Simulation summary

Formula & Space group & System & Functional & Remark & Substitutional energy [eV] \\
\hline
AuAgBa4O6 & Cmcm, no. 63 & substitutional P impurity at the O site (P_O) (site 3 of 3), 1-in-12 replacement & vdW-DF-cx & doubtful: it includes the strain energy of another functional's geometry & 4.66 \\